At the PW91 level, a (100)-oriented surface of In2AlAs2Sb (space group Imm2) (6.4 Å slab) shows an ionization potential (IP) of 4.91 eV.
According to GGA-PBE, the (11-20) surface of Al2CS (space group R3m) (10.4 Å film) has an ionization potential (IP) of 4.75 eV.
According to HSE, a sheet of ZrSnS4 (space group P2/m) (1-layer) has an EA of 6.06 eV.
According to PBE+D3(BJ), a sheet of LaYGeI2 (space group R3m) (2L) (remark: doubtful) has an ionization potential (IP) of 4.80 eV.
At the LDA level, ordered Ga0.4Al0.6P0.2Sb0.8 (space group Cm) shows a theoretical highest occupied to lowest unoccupied eigenvalue gap of 0.000 eV.
According to GGA-PBEsol, Si at the Sb position in B2AsSb (space group R3m) (1-in-7 replacement) (remark: doubtful: it includes the strain energy of another functional's geometry) has a substitution energy of -0.58 eV.
At the GGA-PBE level, a (100)-oriented surface of YNi2Si2 (space group I4/mmm) (7.9 Å slab) shows an electronic DOS in a window of about ±0.2 eV centered on the Fermi energy of 0.668 states/eV per atom.
According to LDA, Fe substituting for W (site 1 of 2) in Zr2W2C3 (space group R3m) (1 in 8) (remark: doubtful: it includes the strain energy of another functional's geometry) has a substitution energy of 1.10 eV.
At the PET-OMat-S (machine-learned potential) level, TaNbCN (space group P-6) shows a bulk modulus K of 279 GPa.
Experimentally, InS (β, orthorhombic) has a smallest direct gap of 2.58 eV. According to r²SCAN+rVV10, InS (space group P63/mmc) has a theoretical E_g (direct) of 1.262 eV.
According to GGA-PBEsol, In4AlP3Sb2 (space group R3m) has an E_form of -0.14 eV/atom.
At the GGA-PBEsol level, a (11-20)-oriented surface of Si2CGe (space group P3m1) (5.1 Å slab) shows an E_surf of 0.72 J m-2.
According to GGA-PBE, Ca at the Sr position in strontium titanium trioxide (space group Pm) (1-in-6 replacement) has a unit-cell edge length a of 3.923 Å, a lattice parameter b of 3.896 Å, a lattice parameter c of 4.023 Å, a mean dopant-site bond length (CN = 12) of 2.796 Å and a relative change in volume per atom of -0.171 %.
At the GGA-PBE level, IrCo2Ni (space group Pmmm) (remark: not the ground state) shows a unit-cell edge length a of 2.584 Å, a lattice parameter b of 3.606 Å, a lattice parameter c of 5.116 Å, a ρ of 12.85 g/cm^3, an average distance from each atom to its closest neighbor of 2.502 Å and a min. internuclear distance of 2.457 Å.
According to PBE+D3(BJ), a sheet of MoSeTe (space group P-3m1) (4L) has a cleavage energy E_cl of 0.66 J m-2.
At the GGA-PBEsol level, CdZn5S4Se2 (space group Cm) shows an average volume per atom of 21.0 Å³/atom.